{"compound": "Ge₂ON₂", "space_group": "Cmc2₁", "system": "gap: HSE06, wavelength: 589, thickness: 500", "method": "r2SCAN+rVV10", "computed Kane energy EP of the lowest direct interband transition [eV]": 1.42}
{"compound": "K₇SbS₆", "space_group": "R3", "method": "DFT-r2SCAN", "computed Kane energy EP of the lowest direct interband transition [eV]": 0.06}
{"compound": "Bi₃O₂SCl₃", "space_group": "P4mm", "system": "gap: HSE06, wavelength: 589, thickness: 500", "method": "r2SCAN+rVV10", "computed Kane energy EP of the lowest direct interband transition [eV]": 1.93}
{"compound": "Ac₂Te₃Cl", "space_group": "P2₁/c", "method": "r2SCAN+D4", "computed Kane energy EP of the lowest direct interband transition [eV]": 7.77}
{"compound": "SrSb₂O₂S₂", "space_group": "P1̄", "method": "r2SCAN+rVV10", "computed Kane energy EP of the lowest direct interband transition [eV]": 0.00}
{"compound": "Cd₂ZnTe₃", "space_group": "Cc", "method": "r2SCAN+rVV10", "computed Kane energy EP of the lowest direct interband transition [eV]": 12.95, "computed optical absorption edge minus bandgap [eV]": 0.06}
{"compound": "Na₂PdC₂", "space_group": "P3̄m1", "method": "r2SCAN+rVV10", "computed Kane energy EP of the lowest direct interband transition [eV]": 0.00}
{"compound": "NbOCl₂", "space_group": "C2", "method": "r2SCAN+D4", "computed Kane energy EP of the lowest direct interband transition [eV]": 0.00}
{"compound": "KGeSiH", "space_group": "P6₃mc", "method": "DFT-r2SCAN", "computed Kane energy EP of the lowest direct interband transition [eV]": 13.64, "computed optical absorption edge minus bandgap [eV]": 0.19}
{"compound": "PtSc₆Br₁₀", "space_group": "P1̄", "method": "r2SCAN+rVV10", "computed Kane energy EP of the lowest direct interband transition [eV]": 0.09}
{"compound": "Rb₂PtAs₂", "space_group": "Cmcm", "method": "r2SCAN+rVV10", "computed Kane energy EP of the lowest direct interband transition [eV]": 0.00, "computed optical absorption edge minus bandgap [eV]": 0.73}
{"compound": "HfSnTe₄", "space_group": "Cmc2₁", "method": "r2SCAN+rVV10", "computed Kane energy EP of the lowest direct interband transition [eV]": 0.01, "computed optical absorption edge minus bandgap [eV]": 0.49}